Simulation summary

According to r²SCAN+rVV10, Hg2TeSe (I-42d) has an optical dielectric constant (real part, 633 nm) of 12 and an Im(ε) at 633 nm of 11. According to DFT-r2SCAN, rhombohedral SrMg2Zn2Sn2 (R-3m) has a zinc 3d occupation number per atom of 10, a centroid of the occupied Zn 3d PDOS (EF = 0) of -7.93 eV, a tin 5s occupation number per atom of 1.7, a centroid of the occupied Sn 5s PDOS (EF = 0) of -7.68 eV, a tin 5p occupation number per atom of 4.1 and a centroid of the occupied Sn 5p PDOS (EF = 0) of -2.62 eV. At the DFT-r2SCAN level, HgSnGeO5 (C2/c) shows an energy offset between the first and second valence bands of 0.01 eV. According to DFT-r2SCAN, Mg4NiBi2 (I4/mcm) has a resistivity × MFP, worst axis of 24.7 ×10⁻¹⁶ Ω m².